| Formula | Theory | Elastic stiffness C44 [GPa] | Elastic stiffness C55 [GPa] | Elastic stiffness C66 [GPa] | Elastic stiffness C15 [GPa] | Elastic stiffness C25 [GPa] | Elastic stiffness C35 [GPa] |
|---|---|---|---|---|---|---|---|
| rokühnite (FeCl<sub>2</sub>·2H<sub>2</sub>O) | r²SCAN+U+rVV10 | 14.4 | 16.3 | 7.2 | 7.8 | 14.2 | 8.5 |